carborundum (SiC) (space group I-4m2, no. 119), B on the C site, doped with 25% boron and biaxially strained by +0.5% in the (001) plane by PBE+D3(BJ) => calculated largest Eg near the Fermi energy 0.883 eV, calculated energy gap between occupied and unoccupied states 0.000 eV; vs measured: undoped SiC (3C): band gap = 2.3 eV (indirect; same value listed for 0 K and room temperature)
As2Ga2InSb (space group P3m1, no. 156), (11-20) surface, 8.5-Å-thick slab by r²SCAN => specific surface energy 0.41 J m⁻²
AsGaInN (space group P3m1, no. 156), neutral N-site vacancy, 36-atom host supercell by DFT-LDA => density of states within about 0.4 eV of the Fermi energy 0.157 states/eV per atom
Al8Ti3W (space group Amm2, no. 38), Mn on the Ti site (site 2 of 3), substitution level 1/9 by r²SCAN => density of states within about 0.4 eV of the Fermi energy 0.467 states/eV per atom, electron spin polarization in an energy window around EF 1.72 %, net μ_spin per cell 3.207 Bohr magnetons, max. atomic spin moment ms 3.341 Bohr magnetons